DFT results

Within r²SCAN, Zr grain-boundary diffusion in fcc Cu along the Σ5 (310)[001] symmetric tilt boundary (remark: this method missed its lab check; may depend on the cell's width) is found to have an activation energy for migration of the Zr interstitial or interstitialcy along [001] of 1.99 eV.